Simulation summary

rVV10 predicts that Pb3SnS4 (Amm2) (+1.6% (001) biaxial strain) has a strain-induced change in total energy of 5.023 meV per atom and an avg. in-plane stress (+ = tension) of 1.834 GPa.
MACE-MPA-0 (machine-learned potential) predicts that Cs3PS3 (R3m) (uniaxial [1-100] strain of -0.75%) has a strain-induced change in total energy of 0.067 meV per atom and an axial stress under uniaxial loading (tensile positive) of -0.087 GPa.
r²SCAN predicts that 27R-SiC (R3m) (uniaxial [1-100] strain of +3%, laterally clamped) has a strain-induced change in total energy of 14.61 meV per atom and an axial stress under uniaxial loading (tensile positive) of 14.77 GPa.
r2SCAN+D3(BJ) predicts that Mg2OS (Pmmn) (+1.6% biaxial strain in the (001) plane) has a strain-induced change in total energy of 4.593 meV per atom and an avg. in-plane stress (+ = tension) of 3.430 GPa.
PBEsol predicts that ZnS (P3m1) (+2.4% (0001) biaxial strain) has a strain-induced change in total energy of 10.53 meV per atom and an avg. in-plane stress (+ = tension) of 3.548 GPa.
N12 gives ZrRuTe (F-43m) (+2.4% uniaxial strain along [111]) a strain-induced change in total energy of 6.233 meV per atom and an axial stress under uniaxial loading (tensile positive) of 4.179 GPa.
HSEsol gives Pt8NiPd (P4/m) (-0.8% (001) biaxial strain) (remark: doubtful) a strain-induced change in total energy of 1.864 meV per atom and an avg. in-plane stress (+ = tension) of -2.469 GPa.
MACE-MPA-0 (machine-learned potential) predicts that LaLuCu2O2Se2 (P4mm) (+2% biaxial strain in the (100) plane) has a strain-induced change in total energy of 5.520 meV per atom and an avg. in-plane stress (+ = tension) of 2.490 GPa.
r2SCAN+D3(BJ) gives tetragonal KN3 (I4/mcm) (-2% uniaxial strain along [100]) a strain-induced change in total energy of 1.090 meV per atom and an axial stress under uniaxial loading (tensile positive) of -0.930 GPa.
GAM predicts that BaCaNi (P2_1/m) (uniaxial [100] strain of +2%, laterally clamped) has a strain-induced change in total energy of 0.949 meV per atom and an axial stress under uniaxial loading (tensile positive) of 0.574 GPa.
PET-OMAD-S (machine-learned potential) gives SrPdSb (P-6m2) (uniaxial [1-100] strain of +1%) a strain-induced change in total energy of 0.472 meV per atom and an axial stress under uniaxial loading (tensile positive) of 0.564 GPa.
MACE-MPA-0 (machine-learned potential) predicts that Mn3ZnC (Pm-3m) (+2.4% biaxial strain parallel to (110), zero out-of-plane strain) has a strain-induced change in total energy of 14.38 meV per atom and an avg. in-plane stress (+ = tension) of 7.862 GPa.
PET-OMat-S (machine-learned potential) gives RbMgTlF4 (I4mm) (-1.2% (001) biaxial strain) a strain-induced change in total energy of 1.406 meV per atom and an avg. in-plane stress (+ = tension) of -1.096 GPa.
r²SCAN gives CdHgZn2Se4 (Cm) (uniaxial [100] strain of -2%) a strain-induced change in total energy of 1.796 meV per atom and an axial stress under uniaxial loading (tensile positive) of -1.101 GPa.
PET-OMat-S (machine-learned potential) gives GaInNAs (Pmn21) (-1% biaxial strain in the (001) plane) a strain-induced change in total energy of 1.444 meV per atom and an avg. in-plane stress (+ = tension) of -1.196 GPa.
mBEEF gives GaAlAsSb (P3m1) (-3.6% biaxial strain parallel to (0001), zero out-of-plane strain) a strain-induced change in total energy of 39.48 meV per atom and an avg. in-plane stress (+ = tension) of -6.697 GPa.
PBEsol predicts that Cd3HgTe4 (R3m) (uniaxial [1-100] strain of +2.25%, laterally clamped) has a strain-induced change in total energy of 3.412 meV per atom and an axial stress under uniaxial loading (tensile positive) of 1.401 GPa.
r²SCAN predicts that Be2SeTe (I-42d) (+0.75% (100) biaxial strain) has a strain-induced change in total energy of 0.868 meV per atom and an avg. in-plane stress (+ = tension) of 0.924 GPa.
PBEsol predicts that Cd2HgS2Te (Imm2) (+3% biaxial strain parallel to (010), zero out-of-plane strain) has a strain-induced change in total energy of 17.43 meV per atom and an avg. in-plane stress (+ = tension) of 3.151 GPa.
WC predicts that ilmenite-type MgGeO3 (uniaxial [0001] strain of -2%) has a strain-induced change in total energy of 3.096 meV per atom and an axial stress under uniaxial loading (tensile positive) of -4.928 GPa.
vdW-DF-cx gives CaWO4 (P2/c) (-0.8% (100) biaxial strain) a strain-induced change in total energy of 0.934 meV per atom and an avg. in-plane stress (+ = tension) of -1.520 GPa.
r²SCAN gives Zn5S3SeTe (R3m) (+3% (10-10) biaxial strain) a strain-induced change in total energy of 14.73 meV per atom and an avg. in-plane stress (+ = tension) of 3.492 GPa.
PET-MAD-S 1.6 (machine-learned potential) predicts that ScGaAlN3 (P3m1) (-0.75% biaxial strain in the (0001) plane) has a strain-induced change in total energy of 2.057 meV per atom and an avg. in-plane stress (+ = tension) of -4.622 GPa.
r²SCAN predicts that Bi12SnO20 (I23) (uniaxial [111] strain of -3.6%) has a strain-induced change in total energy of 4.795 meV per atom and an axial stress under uniaxial loading (tensile positive) of -2.585 GPa.